Computed values

Nb3MoCo3Al (P-6m2)
functional: PET-OMat-S (machine-learned potential)
min. optical phonon freq. at Γ (imag. as negative): 11.35 cm^-1

InCuAl2O4 (P-6m2), -1.5% uniaxial strain along [11-20]
functional: PBEsol
min. optical phonon freq. at Γ (imag. as negative): 57.93 cm^-1

CuBSSe (Cc)
functional: PET-OMAD-S (machine-learned potential)
min. optical phonon freq. at Γ (imag. as negative): 85.64 cm^-1

C4H5PO4S (P-1)
functional: r2SCAN+rVV10
min. optical phonon freq. at Γ (imag. as negative): 48.31 cm^-1

Ca2NCl (R-3m)
functional: r2SCAN
min. optical phonon freq. at Γ (imag. as negative): 134.3 cm^-1

CaSnN2 (P4/nmm)
functional: MACE-MPA-0 (machine-learned potential)
min. optical phonon freq. at Γ (imag. as negative): -50.91 cm^-1

FeCo5Mg2 (I4/mmm)
functional: MACE-MPA-0 (machine-learned potential)
min. optical phonon freq. at Γ (imag. as negative): 106.0 cm^-1

C16H6N4O4 (P21), at 1.5 GPa
functional: rVV10
min. optical phonon freq. at Γ (imag. as negative): 34.32 cm^-1

BaPbTa2O6 (P4/mmm)
functional: MACE-MPA-0 (machine-learned potential)
min. optical phonon freq. at Γ (imag. as negative): 51.66 cm^-1

Li3MoO3Br3 (R3)
functional: PET-OMAD-S (machine-learned potential)
min. optical phonon freq. at Γ (imag. as negative): -73.12 cm^-1

FeCo7 (P-6m2)
functional: r2SCAN
remark: doubtful: the result may have an error that comes from the set-up or the analysis
min. optical phonon freq. at Γ (imag. as negative): -180.0 cm^-1

UCd2O5 (C2/c), +1% biaxial strain in the (001) plane
functional: PBEsol
min. optical phonon freq. at Γ (imag. as negative): 42.51 cm^-1
mean high-frequency relative permittivity: 5.034
long-wavelength index of refraction (isotropic average): 2.244